DFT results

## reaction AlCpI* → AlI* + (Cp)* on Al-terminated D023-ZrAl3(110)
r²SCAN+rVV10//rev-vdW-DF2 results
remark: this method puts whole depositions too far uphill
energy change of the surface reaction, each species adsorbed on its own: 0.19 eV

## reaction H2O2* → 2 OH* on Rh(111) precovered with 2.5 Me-amd per nm², 1.57 nm² cell, Me-amd: N,N'-dimethylacetamidinate
RPBE//rev-vdW-DF2 results
remark: not checked against measurements
energy change of the surface reaction, each species adsorbed on its own: -2.32 eV

## reaction Pt(CH3)2(cod)* + O* → Pt(cyclo[CH2CH2CHCHCH2CHCHCH])(CH3)2* + OH* on Pt(111), cod: 1,5-cyclooctadiene
r²SCAN+rVV10//rev-vdW-DF2 results
remark: this method puts whole depositions too far uphill; an adsorbate's ring lies on the surface, and has nearly left its metal
energy change of the surface reaction, each species adsorbed on its own: -0.50 eV

## amorphous SiOCN with 11% H (modelled as Si40O40N18C10H14), reaction Si-C + HBr → Si-Br + H-C of one molecule with one Si-C bond, at one 1.98 Å bond picked for a low transition state and for a low product, with the attacked Si bonded to 2 O, 1 N and 1 C, and the leaving C to 2 H and 2 Si at angles of 97°, 109° and 140° to the bond
rev-vdW-DF2 on r²SCAN+rVV10 geometries results
remark: the same calculation in r2SCAN+rVV10 missed its lab check on reaction energies; the glass is a bond-switching model
reaction energy relative to the gas-phase molecule and the pristine glass (negative = exothermic): -2.18 eV

## the reaction Al(CH2CHCH2)Cl* → Al(CH2CHCH2)* + Cl* on Al-terminated Ni2Al3(10-11)
RPBE//rev-vdW-DF2 results
remark: this method puts whole depositions too far uphill
energy change of the surface reaction, each species adsorbed on its own: -0.07 eV

## surface reaction SiH2Cl2* → SiHCl2* + H* on silicon-terminated CoSi2(111) precovered with 3.6 CO/nm², 1.12 nm² cell
r²SCAN+rVV10//rev-vdW-DF2 results
remark: not checked against measurements
energy change of the surface reaction, each species adsorbed on its own: -0.58 eV

## reaction Ru(dmbd)* → Ru* + dmbd* on Al/Ru-terminated RuAl(110), dmbd: 2,3-dimethylbutadiene
r²SCAN+rVV10//rev-vdW-DF2 results
remark: this method puts whole depositions too far uphill; the slab's lower magnetic state isn't used
energy change of the surface reaction, each species adsorbed on its own: 0.24 eV

## HCl(ads) → Cl(ads) + H(ads) on Al/Rh-terminated RhAl(110) with a preadsorbed Cl coverage of 6.9 nm⁻², 1.01 nm² cell
RPBE//rev-vdW-DF2 results
remark: not checked against measurements; an adsorbed state may be short-lived
energy change of the surface reaction, each species adsorbed on its own: -0.71 eV

## elementary reaction cyclo[CH(SiH3)CHCHCHCH]_ads → cyclo[CH(SiH2)CHCHCHCH]_ads + H_ads over Ni/Si-terminated NiSi(010) (axis setting b < a < c)
rev-vdW-DF2 results
remark: not checked against measurements
energy change of the surface reaction, each species adsorbed on its own: -0.44 eV

## surface step SiH2OH* → SiH2* + OH* on molybdenum/silicon-terminated tetragonal MoSi2(110)
RPBE//rev-vdW-DF2 results
remark: not checked against measurements
energy change of the surface reaction, each species adsorbed on its own: 0.12 eV

## NH2- and H-covered (10-10) face of AlN (one NH2 on each topmost aluminum, one H on each topmost nitrogen), etch step *Al + *NH2 + HI(g) → *Al-I + NH3(g) (HI turning NH2 into NH3), 0.93 nm² cell
r²SCAN+rVV10 results
remark: not checked against measurements
overall reaction energy (isolated reactants to isolated products): -0.62 eV
rxn energy (sep. reactants → sep. products, best site found): -0.70 eV

## amorphous Si2N2O, reaction Si-N + H2S → Si-SH + H-N of one molecule with one Si-N bond, mean over 3 typical bonds
rev-vdW-DF2 on r²SCAN+rVV10 geometries results
remark: the same calculation in r2SCAN+rVV10 missed its lab check on reaction energies; a learned potential made the glass; many such bonds gave no path; at some sites the attacked bond doesn't fully break
reaction energy relative to the gas-phase molecule and the pristine glass (negative = exothermic): 2.62 eV

## hydroxylated m-HfO2(-111) with 2.3 terminal OH, 2.3 bridging OH and 2.3 H2O per nm², reaction O-H* + WF6 → O-WF5* + HF (first ligand exchange), 1.31 nm² cell
RPBE//r²SCAN+rVV10 results
remark: not checked against measurements
E_rxn at the preferred site among those considered (non-interacting reactants to non-interacting products): 0.29 eV

## Si(100)-(2×1), with one H on each dimer atom, etch step (*Si)2(*SiH)Si• + FNO(g) → (*Si)2(*SiH)SiF + NO(g) (the dangling bond taking F from FNO), 1.18 nm² cell
RPBE//r²SCAN+rVV10 results
remark: not checked against measurements; other bonds change too
overall reaction energy (isolated reactants to isolated products): -2.53 eV
energy of the adsorbed products relative to the separated reactants: -3.42 eV
desorption energy of the gas-phase product: 0.89 eV

## the reaction SiH2I2* → SiH2I* + I* on Si-terminated tetragonal WSi2(112) precovered with 4.0 N(CH3)2 per nm², 1.24 nm² cell
rev-vdW-DF2 results
remark: not checked against measurements
energy change of the surface reaction, each species adsorbed on its own: -0.92 eV

## otherwise clean GaAs(001)-c(4×4)β, reaction C(CH3)3* → H* + CH2C(CH3)2(g) (β-hydride elimination; the group's β H atom goes to a surface As atom that is two bonds from its site) at the two atoms of one dimer (As-C(CH3)3 and bare As), the dimer is the middle one of its block, 1.28 nm² cell
rev-vdW-DF2//r²SCAN+rVV10 results
remark: not checked against measurements; other bonds change too
reaction energy with products at infinite separation: 1.25 eV
E_rxn, adsorbed final state, no desorption: 0.92 eV
desorption energy of the gaseous product: 0.32 eV